DFT results

Compound  Symmetry  Theory  Remark  Result
SrPt2  Fd-3m  r2SCAN  metallic, and in good metals electrons carry most of the heat  κel at room temperature from the Wiedemann–Franz relation 29 W/(m·K); ratio of bulk to shear moduli (K/G) 2.41; longitudinal wave velocity 3.91 km/s; transverse speed of sound 2.02 km/s; average acoustic velocity 2.26 km/s; Debye temperature θD 248 K; κph,min 0.60 W/(m·K)
trigonal LaSc2O2N  P-3m1  r2SCAN  metallic, and in good metals electrons carry most of the heat  κel at room temperature from the Wiedemann–Franz relation 53 W/(m·K); ratio of bulk to shear moduli (K/G) 1.40; longitudinal wave velocity 7.50 km/s; transverse speed of sound 4.54 km/s; average acoustic velocity 5.02 km/s; Debye temperature θD 637 K; κph,min 1.7 W/(m·K)
hexagonal BaMg6Ag4  P-6m2  r2SCAN  metallic, and in good metals electrons carry most of the heat  κel at room temperature from the Wiedemann–Franz relation 32 W/(m·K); ratio of bulk to shear moduli (K/G) 3.92; longitudinal wave velocity 3.66 km/s; transverse speed of sound 1.60 km/s; average acoustic velocity 1.80 km/s; Debye temperature θD 189 K; κph,min 0.47 W/(m·K)
orthorhombic RhPdSn  Pnma  r2SCAN  metallic, and in good metals electrons carry most of the heat  κel at room temperature from the Wiedemann–Franz relation 26 W/(m·K); ratio of bulk to shear moduli (K/G) 3.91; longitudinal wave velocity 4.50 km/s; transverse speed of sound 1.96 km/s; average acoustic velocity 2.22 km/s; Debye temperature θD 261 K; κph,min 0.73 W/(m·K)
orthorhombic YMgAl4  Immm  r2SCAN  metallic, and in good metals electrons carry most of the heat  carrier thermal conductivity LσT at room temperature calculated with PBEsol 47 W/(m·K); ratio of bulk to shear moduli (K/G) 1.24; longitudinal wave velocity 6.79 km/s; transverse speed of sound 4.23 km/s; average acoustic velocity 4.66 km/s; Debye temperature θD 512 K; κph,min 1.2 W/(m·K)
hexagonal YFeCo3B  P6/mmm  r2SCAN  metallic, and in good metals electrons carry most of the heat  carrier thermal conductivity LσT at room temperature calculated with PBEsol 5.2 W/(m·K); ratio of bulk to shear moduli (K/G) 3.54; longitudinal wave velocity 5.52 km/s; transverse speed of sound 2.50 km/s; average acoustic velocity 2.82 km/s; Debye temperature θD 361 K; κph,min 1.1 W/(m·K)
Sc2Ru3In  Cmmm  r2SCAN  metallic, and in good metals electrons carry most of the heat  κel at room temperature from the Wiedemann–Franz relation 41 W/(m·K); ratio of bulk to shear moduli (K/G) 2.34; longitudinal wave velocity 5.44 km/s; transverse speed of sound 2.84 km/s; average acoustic velocity 3.17 km/s; Debye temperature θD 373 K; κph,min 0.96 W/(m·K)
orthorhombic Sc3NiC4  Immm  r2SCAN  metallic, and in good metals electrons carry most of the heat  κel at room temperature from the Wiedemann–Franz relation 21 W/(m·K); ratio of bulk to shear moduli (K/G) 1.41; longitudinal wave velocity 8.94 km/s; transverse speed of sound 5.40 km/s; average acoustic velocity 5.97 km/s; Debye temperature θD 797 K; κph,min 2.2 W/(m·K)